With hybrid DFT (HSE06), we obtain for Na5HF4 [C2/m] (+1% biaxial strain in the (010) plane) a longest distance from Na to its first shell of neighbours of 2.375 Å and a strain normal to the (010) plane of -0.566 %.
With WC, we obtain for Hg$_3$Mg$_2$Te$_5$ [I$\bar{4}$m2] a calculated smallest direct gap of 0.215 eV.
With HSE12s, we obtain for In$_2$NiYb [Cmcm] a calculated band gap of 0.00 eV.
With rev-vdW-DF2, we obtain for Ti$_2$SnSSe$_5$ [P3m1] a volume of 22.8 Å³ per atom.